Simulation summary

Crystal & System & Theory & Remark & Result \\
\hline
a-SiO$_2$ with a surface OH coverage of 4.1 per nm² & reaction O-H* + Hf(MeCp)2Me(OMe) → O-Hf(MeCp)2Me* + MeOH (Hf(MeCp)2Me(OMe) = methoxo(methyl)bis(methylcyclopentadienyl)hafnium) at a full inhibitor layer of acetic acid (bound by AcOH + OH* → C2H3O2* + H2O; 3.4 per nm²), 1.45 nm² surface unit cell, gas-phase pressure of 10 Pa & transition-state theory on HSE06-D3(BJ)//r2SCAN+rVV10 & not checked against measurements; a spectator ligand has slipped on or left its metal; from a constrained structure, not a true saddle; one patch of a glass that a learned potential made; the slab has a lower form; with estimated vibrations & log10 of the rate constant of the reaction from the adsorbed state in s⁻¹ (250 °C) -10.7 \\
a-HfO$_2$ with a surface OH coverage of 6.7 per nm² & reaction Hf(NEtMe)4 → HfC12H32N4(H)* (in which the surface's O-H bond parts, with what it took from the surface in brackets; Hf(NEtMe)4 = tetrakis(ethylmethylamido)hafnium) at a full inhibitor layer of butylphosphonic acid (bound by BuPO3H2 + OH* → PC4H10O3* + H2O; 3.3 per nm²), 1.19 nm² surface unit cell, gas-phase pressure of 10 Pa & transition-state theory on optB88-vdW//r2SCAN+rVV10 & not checked against measurements; an unconfirmed saddle; one patch of a glass that a learned potential made; with estimated vibrations & log10 of the rate constant of the reaction from the adsorbed state in s⁻¹ (250 °C) -5.1 \\
amorphous Si$_3$N$_4$ with surface densities of 4.3 NH$_2$ and 4.3 NH per nm² & reaction [C2H2N3]* + MoCl5 → Cl* + [C2H2N3]MoCl4 at a full inhibitor layer of 1,2,4-triazole (bound by triazole + NH2* → C2H2N3* + NH3; 3.4 per nm²), less one molecule per cell,, 1.16 nm² surface unit cell, gas-phase pressure of 10 Pa & transition-state theory on rev-vdW-DF2//r2SCAN+rVV10 & not checked against measurements; its edge-sharing tetrahedra may be unusually reactive; one patch of a glass that a learned potential made; the slab has a lower form; with estimated vibrations & log10 of the rate constant of the reaction from the adsorbed state in s⁻¹ (400 °C) -1.5 \\